Simulation summary

Compound, Symmetry, Theory, Electron effective mass [m_e]
Sc2O2S (scandium oxysulfide), Immm, DFT-r2SCAN, 0.73
LuSb2O4Cl, P4/mmm, MS0, 0.27
RbNaSe, P4/nmm, DFT-PBEsol, 0.23
K3AgAu2Cl6, C2/m, DFT-r2SCAN, 0.67